V3HfCo4 (space group Im-3m) | DFT (PBEsol) | CoV–CoHf mixing energy (Pm-3m endmembers as reference): 67.94 meV atom⁻¹ | Poisson's ratio from the Hill-averaged bulk and shear moduli: 0.357 | polycrystalline longitudinal sound velocity: 5.585 km/s | isotropic aggregate VS: 2.637 km/s | Debye temperature from elastic constants: 379.9 K
W2NbCN2 (space group Cm) | DFT (LDA) | DOS within ~0.2 eV of EF: 0.294 states/eV per atom
ScIn2AlN4 (space group R-3m), at 2 GPa | PET-OMAD-S (machine-learned potential) | lowest optical phonon frequency at Γ (imaginary shown as negative): 98.78 cm-1 | κl,avg (300 K): 7.985 W m⁻¹ K⁻¹ | in-plane (⊥ c) lattice thermal conductivity at 300 K: 8.748 W m⁻¹ K⁻¹ | c-axis κ_lat at 300 K: 6.460 W m⁻¹ K⁻¹ | lattice thermal conductivity (κxx + κyy + κzz)/3 at 300 K with one isotope per element: 7.991 W m⁻¹ K⁻¹
MnNi5 (space group Cmmm), +2.25% shear strain between [100] and [010] | DFT (r2SCAN) | total magnetic moment per atom: 1.17 Bohr magnetons per atom
HfYGe (space group P4/nmm) | r2SCAN+SOC | formation energy: -0.76 eV/atom
CdZn3Ca2Se4Te2 (space group P1) | r2SCAN+D3(BJ) | average electronic part of the relative permittivity: 6.530 | long-wavelength refractive index n∞ averaged over polarisation directions: 2.555
NbVHf2N4 (space group P3m1), same cell size and shape as Hf2TaNbN4 | DFT (r2SCAN) | avg. NN distance rNN: 2.214 angstrom | average nearest-neighbor distance at the 6-coordinate V site: 2.178 angstrom
rhombohedral InSe, +1.5% strain applied along the [1-100] axis | DFT (LDA) (remark: doubtful: the gap is so narrow that the bands may be crossed or inverted) | computed lowest direct band-gap energy E_dir: 0.085 eV; vs observed: unstrained InSe (rhombohedral, R3m): smallest direct gap = 1.35 eV